Computed values

According to ωB97X-D3(BJ), gaseous NiO⁺ (quartet, cation of: nickel monoxide) has a Ni-O distance of 1.639 Å.

At the r2SCAN+rVV10 level, the band of the bend of GeH bonded to Ge and two Si (2 modes per cell) at the reacting site after the step SiH4(g) → SiH3* + H* (at two bonded surface atoms (bare Ge and bare Ge)) on Si(110) slab with H atoms on the remaining surface sites (1.3 nm² per periodic cell) (remark: not checked against measurements; this method's intensities are noisy on Si and Ge, and weak ones by twofold or more; the product may have lower forms) shows an infrared intensity (per cell, field normal to the surface) of 1.0 km/mol.

According to r2SCAN+rVV10, polar orthorhombic (Pca21) Hf0.5Zr0.5O2 with Ba on 9.38% of the cation sites and compensating vacancies on 4.69% of the O sites (stress-free, one quasi-random Zr15Hf14Ba3O61 cell) (remark: not checked against measurements; a more distorted form of the stress-free polar phase is lower) has a mean optical permittivity of 4.79.

According to LAK on r2SCAN geometries, a Ga atom (bonded to 5 O; 3.58 Å from the defect) at interstitial H (charge -1; as H on metal; nearest metals Ga at 1.5 Å, Ga at 1.9 Å, Ga at 2.9 Å, Ga at 3.2 Å and Ga at 3.3 Å) in amorphous Ga2O3 (remark: such values missed their lab check; a learned potential made the glass; usually not the lowest form at this charge) has a quadrupole coupling C_Q of ⁷¹Ga of 14.1 MHz.

At the r2SCAN-D4//ωB97X-D3(BJ) level, the gas-phase dissociation Ru(OMe)2 → Ru(OMe) + OCH3 (remark: not checked against measurements) shows a bond dissociation energy at 0 K of 3.48 eV.

At the PBEsol on HSE06 geometries level, an antimony dopant on a silicon site (SbSi) in β-silicon nitride (P6$_3$/m) (charge 0, spin 1/2, about Cs symmetry, nucleus: Si with 4 N at 1.70 to 1.73 Å, 3.23 Å from the atom with the most spin) (remark: this charge is never the stable one; the isotropic part lacks core polarization) shows an isotropic ²⁹Si hyperfine coupling a of -10.5 MHz and an axial ²⁹Si hyperfine coupling b (A∥ = a + 2b) of -1.01 MHz.

At the ωB97X-D3(BJ) level, gaseous SbH2F (name: fluorodihydridoantimony) shows a zero-point energy of 0.424 eV.

According to r2SCAN+rVV10 on rescaled r2SCAN geometries, B trapped at a vacancy in Mo (Im-3m) (remark: not checked against measurements) has a log10 of the vacancies per host atom needed to trap half of the B (100 °C) of -40.5, a log10 of the vacancies per host atom needed to trap half of the B (400 °C) of -23.2 and a log10 of the vacancies per host atom needed to trap half of the B (800 °C) of -15.2.